{"formula": "CoCu3", "sg": "Fm-3m", "xc": "r2SCAN", "theoretical band gap [eV]": 0.00}